Calculated properties

r²SCAN + SOC predicts that holes in marcasite-type FeSe2 (space group Pnnm) (remark: The undoped crystal's own electrons and holes change the coefficient by 10 μV/K or more up to 10¹⁸ per cm³ at 600 K and up to 10¹⁹ at 900 K, and the second set's often at heavier doping and lower temperature too. Those values hang on the gap, and on giving electrons and holes the same relaxation time. r2SCAN usually makes a gap too narrow) has a Seebeck coefficient at 300 K (doping 1e+18 per cm³) of 525 μV/K, a Seebeck coefficient at 300 K (doping 1e+19 per cm³) of 330 μV/K, a Seebeck coefficient at 300 K (doping 1e+20 per cm³) of 155 μV/K and a Seebeck coefficient at 300 K (doping 1e+21 per cm³) of 80 μV/K. HSE06 + SOC gives conduction electrons in MgHg<sub>3</sub>Te<sub>4</sub> (space group I-42m, no. 121) a Seebeck coefficient at 300 K (doping 1e+18 per cm³) of -144 μV/K and a Seebeck coefficient at 300 K (doping 1e+19 per cm³) of -46 μV/K. r²SCAN + SOC gives holes in the valence band of AgInP<sub>2</sub>Se<sub>6</sub> (space group P-31c, no. 163) (remark: The undoped crystal's own electrons and holes change the coefficient by 10 μV/K or more up to 10¹⁹ per cm³ at 900 K, and the second set's often at heavier doping and lower temperature too. Those values hang on the gap, and on giving electrons and holes the same relaxation time. r2SCAN usually makes a gap too narrow. HSE06 gives these bands a gap of 1.42 eV) a Seebeck coefficient at 300 K (doping 1e+18 per cm³) of 640 μV/K, a Seebeck coefficient at 300 K (doping 1e+19 per cm³) of 442 μV/K, a Seebeck coefficient at 300 K (doping 1e+20 per cm³) of 252 μV/K and a Seebeck coefficient at 300 K (doping 1e+21 per cm³) of 100 μV/K. r²SCAN + SOC predicts that conduction electrons in InAsSe (space group Pnma, no. 62) (remark: The undoped crystal's own electrons and holes change the coefficient by 10 μV/K or more up to 10¹⁸ per cm³ at 900 K, and the second set's often at heavier doping and lower temperature too. Those values hang on the gap, and on giving electrons and holes the same relaxation time. r2SCAN usually makes a gap too narrow. HSE06 gives these bands a gap of 1.22 eV) has a Seebeck coefficient at 300 K (doping 1e+18 per cm³) of -378 μV/K, a Seebeck coefficient at 300 K (doping 1e+19 per cm³) of -189 μV/K and a Seebeck coefficient at 300 K (doping 1e+20 per cm³) of -57 μV/K.